Crystal, Symmetry, System, Functional, Result
LaFe3Si2, P63/mmc, -, r²SCAN, shortest Fe–Si bond length 2.35 Å; smallest iron–iron separation d_min 2.49 Å; shortest La–Si bond length 3.14 Å
Y2Pt4Ga5, Fmmm, -, r²SCAN, shear modulus of elasticity 55.3 GPa; Young's modulus E 146 GPa; Poisson's ratio 0.32; theoretical density 10.9 g/cm³; hydrostatic bulk modulus 137 GPa; universal anisotropy index (5G_V/GR + KV/KR − 6) 0.11
La2IrPdP2O2, P-4m2, -, r²SCAN, compression modulus 101 GPa
Bi2TeO6, Cmce, -, r²SCAN, a-axis electron effective mass 0.49 m_e; effective mass of electrons along the crystallographic c axis 0.52 m_e; electron effective mass along b 0.53 m_e
Sc3TiNb3N8, R-3m, -, r²SCAN, average atomic basin volume of scandium from Bader analysis 8.7 Å³; average atomic basin volume of titanium from Bader analysis 7.1 Å³; average atomic basin volume of niobium from Bader analysis 10.7 Å³; average atomic basin volume of nitrogen from Bader analysis 12.9 Å³
TcBr2, C2/m, -, r2SCAN+rVV10, Tc 4d PDOS per atom integrated over occupied states 5.9; normalized first moment of the occupied Tc 4d projected density of states about the VBM -3.15 eV; Br 4p PDOS per atom integrated over occupied states 5.3; normalized first moment of the occupied Br 4p projected density of states about the VBM -4.31 eV
Ni2AuZn, P4/mmm, -, r²SCAN, compression modulus 178 GPa
NbOF3, Cmcm, -, HSE, calculated smallest valence-to-conduction band separation at the same k-point 4.04 eV; calculated Eg (with SOC) 4.03 eV
Tl2YInBr6, R3, -, r2SCAN+rVV10, effective mass of electrons in the (001) plane 3.3 m_e; effective mass of electrons along the crystallographic c axis 0.78 m_e
Mg12PtIn3, P4/mmm, -, r²SCAN, spectral extent of optical hyperbolicity 0.00 eV; interband ε2 averaged over 800–2500 nm 56
CsCe2Br6, P-31m, -, HSE, calculated smallest valence-to-conduction band separation at the same k-point 0.81 eV
VO2(IO3), Cc, -, HSE, calculated energy gap 3.33 eV
NbSe3, Cmcm, -, r2SCAN+rVV10, reflectivity at 450 nm 36 %; reflectivity at 550 nm 35 %; reflectivity at 633 nm 40 %; reflectivity at 650 nm 41 %
SbBO3, Cc, 121Sb Mössbauer spectrum, r2SCAN+rVV10, Sb Mössbauer isomer shift with respect to InSb -5.43 mm/s; eQV_zz(Sb) 13.66 mm/s; electric field gradient Vzz at Sb -31.2 ×10²¹ V/m²; asymmetry parameter of the electric field gradient at Sb 0.07
NaAcOCl2, P4/nmm, -, r2SCAN shifted to the HSE06 gap, no(589 nm) 1.79; c-axis refractive index at 589 nm 1.77
ThCoSb, F-43m, -, r²SCAN, compression modulus 117 GPa